First-principles data

As2Se3 (space group C2/m), Cl interstitial by DD-RSH-CAM => nearest-neighbour Cl–Se distance, charge state +1 2.30 Å, nearest-neighbour Cl–Se distance, charge state -1 2.74 Å